Simulation summary

Crystal, Symmetry, System, Method, Remark, Result
"SiO2(101) (α-cristobalite, 4.9 single silanols/nm²)", -, "band of the bend of OH bonded to Hf (mixed with the torsion of OH bonded to Si; one mode per cell) at the reacting site after the step O-HfCl2(OH)* + H2O → O-HfCl(OH)2* + HCl (earlier: HfCl4 binds at O-H and loses Cl as HCl, then H2O replaces the grafted group's Cl with OH, releasing HCl), 1.6 nm² cell", r2SCAN+rVV10, "such values missed their lab check in r2SCAN+rVV10; the product may have lower forms; less sure, as it couples to atoms that were held", harmonic wavenumber 648 cm⁻¹; ω_harm (D in place of H) 487 cm⁻¹
Hf(NH3)F2* dissociation to Hf(NH2)F2* + H* on the HfN(100) surface exposing both Hf and N, -, -, harmonic transition-state theory on r2SCAN+rVV10//rev-vdW-DF2, "the same calculation in rev-vdW-DF2 missed its lab check on barriers; the barrier may be too low, as DFT didn't follow the whole path", "log10 of the forward rate coefficient in s⁻¹ at 200 °C 7.6; log10 of the forward rate coefficient in s⁻¹ at 300 °C 8.3; log10 of the forward rate coefficient in s⁻¹ at 400 °C 8.9; log10 of the reverse rate coefficient in s⁻¹ per surface site at 300 °C, for unit coverages of the reacting species -3.2"
zinc-blende InSb, "F-43m, No. 216", "Re replacing In, with the pure elements as reservoirs", rev-vdW-DF2 with HSE06 band edges, an unsure finite-size correction; not checked against measurements, formation energy (E_F = E_g/2) 3.29 eV; thermodynamically stable charge state at E_F = E_VBM + E_g/2 0.00 e
a-InZnO (In:Zn = 1:5), -, "Zn atom (bonded to 3 O; to 4 O without the defect; 2.21 Å from the defect) at an O vacancy (charge 0; the missing O was bonded to 1 In and 3 Zn; nearest metals Zn at 1.7 Å, In at 1.8 Å, Zn at 2.1 Å, Zn at 2.2 Å and Zn at 3.2 Å)", HSE06 on r2SCAN geometries, such values missed their lab check; a learned potential made the glass; includes a lasting rearrangement of the glass, ⁶⁷Zn quadrupole coupling constant (C_Q) 34.7 MHz